First-principles data

crystal; symmetry; method; result
Si defect model 763182 (atoms added: 1 As and 2 Ga, atoms removed: 1 Si); -; PBEsol; relative energy (starting structure = 0) -0.14 eV
IrRu3Zr2; P63/mmc; r2SCAN meta-GGA; "D_calc 11.42 g/cm3; ΔE vs. competing phases 56 meV/atom; cohesive energy 6.75 eV/atom; DOS at the Fermi level 0.84 per eV per atom"